{"compound": "lanthanum-doped tetragonal HfO2 (P42/nmc) with a dopant cation fraction of 12.5%, compensating oxygen vacancies at a site fraction of 3.12% and the dopants filling neighboring cation planes one by one along the polar phase's c direction", "system": "fully relaxed Hf28La4O62 supercell", "method": "HSE06 on r2SCAN+rVV10 geometries", "remark": "the same calculation in r2SCAN+rVV10 missed its lab check; the polar phase is strongly distorted; the tetragonal cell is distorted, and is tetragonal only on average", "energy difference from the polar Pca2_1 phase, E − E(Pca2_1) [meV per formula unit]": -28.0}